DFT (r2SCAN) run on MgIrSn4 (I4/mcm) finished: ΔH_f = -0.1 eV per atom
r2SCAN+rVV10 run on PbBiAsTe (P4/mmm) finished: mean atomic volume = 30 Å3/atom